Simulation summary

When Cs2NaPuAt6 (Fm-3m) is calculated with r2SCAN+rVV10, the m(Pu) is 4.96 μ_B. We ran r2SCAN on ThInH (Cmcm) and found that its N(EF) with SOC is 0.30 per eV per atom.